First-principles data

Q: What does CHGNet 0.3.0 (machine-learned potential) give for cubic CsNaGeCl6 (space group F-43m, no. 216) (-0.8% biaxial strain in the (110) plane)?
A: The volume is 31.2 Å3/atom.

Q: What does PBE+D3 give for monoclinic Si2GeC (space group Cm, no. 8) (at 8 GPa)?
A: The DOS within ~0.2 eV of EF is 0.147 states/eV per atom.